{"compound": "CsInBr3", "space_group": "P-1", "method": "DFT-r2SCAN", "formation energy per atom [eV per atom]": -1.55}
{"compound": "Ca3Mg4 (0001) surface", "space_group": "P63/m", "system": "slab thickness = 8.2 Å", "method": "AM05", "density of electronic states g(E) within roughly 0.2 eV on either side of the Fermi level [states/eV per atom]": 0.910}